Computed values

According to DFT (PBEsol), Pb substituting for Al in Cu4Al [P213] (12.5% Pb) has a density of states within about 0.4 eV of the Fermi level of 0.254 states/eV per atom.
At the r2SCAN meta-GGA level, the Li5CuO4(1 0 0) surface [No. 2] (13.2 Å thick) shows an ionization energy of 4.5 eV.
At the r2SCAN meta-GGA level, the La3Co(0 0 1) surface [No. 62] (16.2 Å thick) shows a surface energy of 0.9 J/m2.
According to DFT (PBEsol), the Ge4S2SeTe(11-20) surface [No. 160] (9.8 Å thick) has an ionization energy of 4.7 eV.